Calculated properties

DFT-r2SCAN predicts that CuTlGa2 [No. 129] (nonmagnetic calculation) has a formation energy per atom of 0.03 eV/atom.